We ran HSE06 on r²SCAN geometries on hexagonal indium phosphide (space group No. 186) (hexagonal wurtzite, shear plane (10-10), shear direction [-12-10], cell otherwise free to deform) (remark: on a coarse k-mesh that may miss the band edges) and found that its band-gap energy at the highest point of the r2SCAN stress–strain curve is 0.73 eV.